Simulation summary

Calculations on O interstitial near the m-HfO2(001)/a-SiO2 interface (0.3 Å into the monoclinic HfO2 from interface 2, bonded to 2 O at charge +2, bonded to 2 Hf + 1 Si at charge -2) with TASK (remark: one site in one model; shallow levels aren't counted; the defect moves or rebonds away from this site; its depth differs with its charge) yield a favored charge state at EF = EV of monoclinic HfO2 of 1 e and a lowest-formation-energy charge state for EF at the conduction band edge of m-HfO2 of -2 e.